Computed values

At the r2SCAN level, tetragonal CHfNW [P4/mmm, no. 123] shows a density of states within about 0.2 eV of the Fermi energy of 0.391 states/eV per atom and a mean Fermi velocity ⟨v<sub>F</sub>⟩ of 7.329 10⁵ m/s.

According to SevenNet-0 (machine-learned potential), rhombohedral AlCuOSe [R3m, no. 160] (remark: doubtful: it relaxed to a cell whose proportions differ from the given one's by over 8%; without LO-TO splitting) has a top zone-centre optical mode of 433 cm^-1.

According to LDA, tetragonal C<sub>2</sub>CoNi [P4/mmm, no. 123] has a density of states within about 0.2 eV of the Fermi energy of 0.748 states/eV per atom, a mean Fermi velocity ⟨v<sub>F</sub>⟩ of 3.806 10⁵ m/s, a spin polarization ratio near the Fermi energy of -25.20 % and a maximum site-projected spin moment of 0.673 μB.

According to PBE, orthorhombic AsGa<sub>2</sub>Sb [Pmc2<sub>1</sub>, no. 26] has a lattice parameter a of 4.223 Å, a cell length b of 7.301 Å, a c lattice constant of 6.950 Å, a mass density of 5.210 g/cc, an average nearest-neighbor distance ⟨d<sub>NN</sub>⟩ of 2.543 Å and a distance from arsenic to the closest atom in its first coordination shell of 2.494 Å.